Calculated properties

Q: What does HISS give for N on the Ga site in hexagonal gallium nitride (net spin 0 μB at charge +2 and 1 μB at charge +1, in a metastable form at charge +1) (remark: a lower electronic state was found; such values missed their lab check)?
A: The PL FWHM (0 K, electron capture, initial charge +2) is 0.42 eV.

Q: What does DD-RSH-CAM give for Ni on the B site in c-boron nitride (remark: this method missed its lab check on levels)?
A: The E_ZPL (electron capture, initial charge 0) is 3.58 eV, the lattice relaxation energy for electron capture by the 0 charge state is 0.55 eV, the ⟨ħω⟩ (e⁻ capture, initial q = 0) is 134 meV, the lower-bound Huang-Rhys factor for capture of an electron by the defect with charge 0 is 4.1, the classical activation energy for non-radiative electron capture by a centre of charge 0 is 4.18 eV and the emission peak energy for radiative electron capture in charge state 0 is 3.03 eV.

Task: estimate the ωB97M-V//ωB97X-D3(BJ) result for the gas-phase dissociation SnHEt3⁺ → SnHEt2 + C2H5⁺ (remark: not checked against measurements).
Answer: 0 K dissociation energy 2.55 eV

Q: What does r²SCAN+rVV10 give for (NH)_S defect in isolated 1L 1T-SnS2 (remark: such values missed their lab check)?
A: The charge-state transition level (2+/0) referenced to the VBM is -0.38 eV, the charge-state transition level (2+/0) under the CBM is 2.33 eV and the defect level ε(+2/0) with respect to the vacuum level is -7.49 eV.

Q: What does DFT-r2SCAN give for an O atom (bonded to 1 In and 2 Ga; 2.95 Å from the defect) at interstitial H (charge -1; as H on metal; nearest metals In at 1.8 Å, Ga at 2.1 Å, Ga at 3.1 Å, Ga at 3.4 Å and Ga at 3.7 Å) in non-crystalline In-Ga oxide of metal composition In:Ga = 1:2 (remark: not checked against measurements; a learned potential made the glass; usually not the lowest form at this charge; without the cell's charged background, about 0.2 eV higher per unit of positive charge; with the core hole its sign may differ)?
A: The ΔE_B(O 1s, initial state) with respect to the pristine-film O average is -0.53 eV and the initial-state O 1s core-level binding energy shift relative to the same atom in the defect-free structure is -0.51 eV.

Q: What does RPBE//rev-vdW-DF2 give for the surface reaction RhO(acac)(ads) → Rh(acac)(ads) + O(ads) on Rh(211) (acac: acetylacetonate)?
A: The transition-state energy relative to the adsorbed reactant is 0.35 eV.

Q: What does rev-vdW-DF2 give for a 5-layer stack of WSe2 in AbA BaB AcA CaC AcA stacking (sites lettered from the bottom, anions in capitals) (remark: not checked against measurements)?
A: The ⟨φ⟩_2 − ⟨φ⟩_1 (layer averages of the electrostatic potential at the atoms, numbered from the lowest layer) is 9.2 mV, the ⟨φ⟩_3 − ⟨φ⟩_2 (layer averages of the electrostatic potential at the atoms, numbered from the lowest layer) is -51.6 mV, the ⟨φ⟩_4 − ⟨φ⟩_3 (layer averages of the electrostatic potential at the atoms, numbered from the lowest layer) is -1.1 mV and the ⟨φ⟩_5 − ⟨φ⟩_4 (layer averages of the electrostatic potential at the atoms, numbered from the lowest layer) is -9.8 mV.

Task: estimate the ωB97M-V//r²SCAN+rVV10 with a CCSD(T) cluster correction result for the reaction AsH3(g) + H* → AsH2* + H2(g) (exchange with a surface group; the two bonds swap partners) at a surface Ge atom on H-covered Ge(110) (1.36 nm² cell) (remark: not checked against measurements).
Answer: barrier height referenced to the adsorbed state 2.26 eV, E_TS − E(separated reactants) 2.07 eV, E_b,rev referenced to the adsorbed products 2.61 eV and ΔE‡_overall, largest rise from any state to a subsequent one, desorption step included 2.26 eV

Q: What does DFT-r2SCAN give for an H atom (neighbours Zn at 1.63 Å (which has 2 O), Zn at 1.64 Å (3 O); nearest O at 2.76 and 2.82 Å) at an O vacancy holding one H (charge 0; as H on metal; the missing O was bonded to 1 Ga and 3 Zn; nearest metals Zn at 1.7 Å, Zn at 2.0 Å, Ga at 2.2 Å, Zn at 2.7 Å and Ga at 3.3 Å) in non-crystalline Ga-Zn oxide of metal composition Ga:Zn = 1:1 (remark: a learned potential made the glass; this form is never the stable one in HSE06)?
A: The local s spin magnetization inside the PAW sphere is 0.029 electrons.

Q: What does ωB97M-V//ωB97X-D3(BJ) give for the gas-phase dissociation RuO2F⁻ → RuOF + O⁻ (remark: not checked against measurements; unsure, as CCSD(T) disagrees; a ground state's spin is unsure)?
A: The 0 K dissociation energy is 6.03 eV.

Q: What does RPBE//r²SCAN+rVV10 give for the reaction H2O → OH* + H* (dissociative adsorption) on W(110) clean surface (1.13 nm² cell) (remark: not checked against measurements)?
A: The ΔE_ads before reaction (negative if bound) is -0.32 eV, the E(product) − E(separated reactants) is -1.29 eV and the energy of reaction from isolated reactants to product, at the best site identified is -1.35 eV.

Task: estimate the DFT-r2SCAN result for a Zn atom (bonded to 6 O at 2.02 to 2.31 Å) in In-Ga-Zn oxide (amorphous, 2:2:1 metal atomic ratio) (defect-free, quenched sample 6) (remark: such values missed their lab check; a learned potential made the glass; the sign means little, as η is near 1).
Answer: ⁶⁷Zn NQCC (C_Q) 15.5 MHz and EFG asymmetry parameter η 0.93

Q: What does DFT-r2SCAN give for amorphous Ru50Zr50 with one zirconium atom removed (mean over sites) (remark: not checked against measurements; a learned potential made the glass; only 1 site gave a value; sites were chosen for an easy hop of the host's atom)?
A: The energy barrier for a neighboring Zr atom to hop into the vacancy is 0.35 eV.

Q: What does RPBE//rev-vdW-DF2 give for SiH2Cl2* dissociation to SiHCl2* and H* on the Ni/Si-terminated NiSi(111) surface with 2.6 preadsorbed Si atoms per nm² (1.16 nm² cell) (remark: not checked against measurements)?
A: The ΔE of reaction with adsorbates at infinite separation is -0.74 eV.

Task: estimate the transition-state theory on optB88-vdW//r²SCAN+rVV10 result for the reaction [C5HF6O2]* + HfCp(NMe2)3 → NMe2* + [C5HF6O2]Hf(C5H5)(NMe2)2* (HfCp(NMe2)3 = (cyclopentadienyl)tris(dimethylamido)hafnium) at a full inhibitor layer of hexafluoroacetylacetone (enol) (bound by Hhfac → C5HO2F6* + ½ H2; 2.7 per nm²), less one molecule per cell, on clean Cu(111) surface (1.48 nm² cell, gas at 10 Pa) (remark: not checked against measurements; with estimated vibrations).
Answer: base-10 logarithm of the unimolecular rate constant from the adsorbed state in s⁻¹ at 250 °C -3.1

Task: estimate the r²SCAN ΔSCF result for In-Ga-Zn oxide (amorphous, 10:1:1 metal atomic ratio) (defect-free, quenched sample 3) (remark: such values missed their lab check; a learned potential made the glass).
Answer: change in the site-averaged binding-energy spacing ΔE_B(O 1s − In 3d) on going from crystalline In2O3 to the sample -0.07 eV, change in mean [BE(O 1s) − BE(Ga 2p)] vs. crystalline β-Ga2O3 -0.34 eV and change in the site-averaged binding-energy spacing ΔE_B(O 1s − Zn 2p) on going from crystalline ZnO to the sample -0.34 eV